Calculated properties

a-InGaZnO (In:Ga:Zn = 10:1:1), In atom (bonded to 5 O and 1 H; to 6 O without the defect; 2.10 Å from the defect) at an O vacancy holding two H (charge +2; as one H on metal and a hydroxyl; the missing O was bonded to 3 In and 1 Ga; nearest metals Ga at 1.8 Å, In at 2.2 Å, In at 2.5 Å, In at 2.8 Å and In at 3.6 Å) by LAK on r2SCAN geometries (remark: such values missed their lab check, which had only other elements; a learned potential made the glass; includes a lasting rearrangement of the glass) → quadrupole coupling constant C_Q of ¹¹⁵In -151 MHz
TaN (P-62m), Ca on Ta's site, the lowest of the inequivalent sites by RPBE on r2SCAN geometries (remark: not checked against measurements; may not be converged with the cell's size) → solution energy of Ca relative to bulk Ca and bulk Ta 0.56 eV
F-covered Si(100)-p(2×1) with all dimers doubly occupied (one F per dimer Si), F atom (bonded to Si of the surface) of reacted hexafluorobutadiene (split into C4F5 (on Si) and F (on Si)), coverage 0.85 per nm² by PBEsol ΔSCF on r2SCAN+rVV10 geometries (remark: its lab check passed, but had no case like this; other products may be lower) → F 1s BE (vs. E$_{vac}$ of the adsorbate-free surface, one-point calibration to experiment) 692.18 eV
silicon carbide (#186), Mg_Si at the C-core 90° Shockley partial in the basal plane, 4H polytype, Burgers vector 1/3⟨1-100⟩, line along ⟨11-20⟩, glide plane (0001), core structure: glide set, with the single-period reconstruction, one defect per 12.3 Å of line by HSE06 on r2SCAN geometries (remark: not checked against measurements) → charge transition level ε(-1/-2) in the bulk, relative to the VBM 1.15 eV
monoclinic HfO2 (P21/c), Ba on Hf's site next to Nb on Hf's site, charge 0, spin 1/2, about C1 symmetry, nucleus: Ba with 8 O at 2.41 to 3.27 Å, part of the defect, 4.42 Å from the atom with the most spin by DD-PBE0 on HSE06 geometries (remark: this charge is never the stable one) → Ba-137 NQCC -116 MHz, N↑ − N↓ in the atom's Voronoi cell 0.022 electrons
F_O defect in melt-quenched amorphous InGaZnO$_4$ (quench rate: 3 K/ps) by DFT-r2SCAN (remark: a learned potential made the glass; not checked against measurements) → standard deviation across sites of the reaction energy ΔE for V_O (q = +2) + ½F$_2$ → filled vacancy (q = +1) at E$_F$ = E$_{CBM}$ 0.59 eV
the gas-phase insertion Nb(CH3)3Cl2 + SiCl2 → Nb(SiCl2CH3)(CH3)2Cl2 by transition-state theory with Eckart tunneling on ωB97M-V//ωB97X-D3(BJ) (remark: this method missed its lab check on rates; a lower saddle may exist; may be far slower at low pressure) → log₁₀[k$_∞$(100 °C)/(cm³ molec⁻¹ s⁻¹)] -16.7, log₁₀[k$_∞$(200 °C)/(cm³ molec⁻¹ s⁻¹)] -16.3, log₁₀[k$_∞$(300 °C)/(cm³ molec⁻¹ s⁻¹)] -16.0, log₁₀[k$_∞$(400 °C)/(cm³ molec⁻¹ s⁻¹)] -15.8
gaseous SnF3Br, name: bromotrifluorotin by binary-encounter-Bethe (BEB) theory on Hartree-Fock orbitals with an ωB97M-V threshold (remark: this method missed its lab check) → σ$_{max}$ (total electron-impact ionization) 8.78 Å²
perovskite SrZrO3 with 1 Bi for Sr and 1 Na for Sr in 8 formula units, lowest arrangement found, stress-free, space group Pm, pseudocubic axes a ≤ b ≤ c, single domain at 0 K and fixed strain by DFT (LDA) (remark: not checked against measurements; functionals give different space groups; the cell is polar, so this may be a frozen ferroelectric's response) → b-axis large-signal dielectric constant κ for a ±1 MV/cm field swing 78.9, b-axis polarisation at 1 MV/cm relative to zero field 6.90 μC cm⁻², energy stored per unit volume in a 1 MV/cm field parallel to b 3.91 J/cm³
the reaction CH3OH* → CH2OH* + H* on Mo(321) precovered with 9.0 CO per nm², 1.11 nm² cell by r2SCAN+rVV10//rev-vdW-DF2 (remark: the same calculation in rev-vdW-DF2 missed its lab check on clean surfaces' barriers; the layer has a lower arrangement that the search missed; the search may have missed a lower arrangement of the layer) → activation barrier relative to the adsorbed reactant 1.23 eV, transition-state destabilisation relative to the clean surface, both energies referenced to the gas (positive = less stable) 0.56 eV
the reaction Al(CH3)2Cl* → Al(CH3)Cl* + CH3* on Al-terminated RuAl(100) precovered with 13.0 F per nm², 1.07 nm² cell by optB88-vdW//rev-vdW-DF2 (remark: the same calculation in rev-vdW-DF2 missed its lab check on clean surfaces' barriers; the barrier may be too high, as the path starts above the reactants' lowest state; the surface itself rearranges; the layer rearranges into a higher form than its reference, and a lower one may exist; it binds differently on the clean surface) → transition-state destabilisation relative to the clean surface, both energies referenced to the gas (positive = less stable) 0.17 eV
H-terminated Ge(111) (one H per surface Ge atom), etch step (*Ge)2GeBr2 + HBr(g) → (*Ge)GeBr3 + *GeH (HBr breaking the Ge-Ge back bond; once the site has reacted with 1 HBr), 1.25 nm² cell by HSE06-D3(BJ)//r2SCAN+rVV10 with a ωB97M-V cluster correction (remark: r2SCAN+rVV10 missed its lab check on barriers) → activation energy from the adsorbed state 2.06 eV, TS energy relative to isolated reactants 1.80 eV, energy barrier for the reverse reaction 1.91 eV